compound  symmetry  case  method  remark  E_surf [J m-2]
Hg2SiS4  I-42m  (101) facet, slab thickness = 15.1 Å  r²SCAN-L  doubtful: it includes the strain energy of another functional's geometry  0.15
Ru2NiCuAl4  I4mm  (100) facet, slab thickness = 6.0 Å  SevenNet-0 (machine-learned potential)  -  1.54
Ca3Ag3As2Sb  P-62m  (10-10) facet, slab thickness = 12.5 Å  PET-OMat-S (machine-learned potential)  -  0.80
Fe3Al2  Fdd2  (100) facet, slab thickness = 8.6 Å  CHGNet 0.3.0 (machine-learned potential)  doubtful: the cells may differ in a second way, such as a distortion that only some of them made, so their differences needn't come from the stated change  1.13